1. 1,3-CHD_ads → cyclo[CH$_2$CHCHCHCHCH]_ads + H_ads on the (111) facet of Mo, chd: 1,3-cyclohexadiene: optB88-vdW//rev-vdW-DF2 (remark: the same calculation in rev-vdW-DF2 missed its lab check) activation energy (E$_a$) relative to the adsorbed reactant state 0.33 eV, energy of the activated complex relative to the reactant in the gas phase -2.04 eV
2. CH$_3$OH* → CH$_3$* + OH* on Ru(10$\bar{1}$1): rev-vdW-DF2 (remark: this method missed its lab check) activation energy (E$_a$) relative to the adsorbed reactant state 1.36 eV, energy of the activated complex relative to the reactant in the gas phase 0.54 eV